First-principles data

Calculations on trigonal Hf3S4Se2 in #156 with PET-MAD-S 1.6+D3(BJ) (machine-learned potential) yield a lowest zone-center optical phonon frequency (negative if imaginary) of 11.76 cm^-1.

With PET-OMat-S (machine-learned potential), we obtain for rhombohedral RuFe3Si4 in #146 a lowest zone-center optical phonon frequency (negative if imaginary) of 182.3 cm^-1.